When a C atom (bonded to 3 H and N; one of 4 alike) of intact adsorbed Zr(NEtMe)4 on bare monoclinic ZrO2(-111) (coverage 0.75 per nm²) is calculated with PBEsol ΔSCF on r²SCAN+rVV10 geometries (remark: not checked against measurements), the core-level C 1s binding-energy shift (relative to C bonded to 3 H and N in gaseous Zr(NEtMe)4, a mean over 4 such atoms) is -0.65 eV.